Ag3Sb2Sn2 in P-1 by PBEsol → Ag–neighbour distance averaged over the 7 closest atoms 2.850 angstrom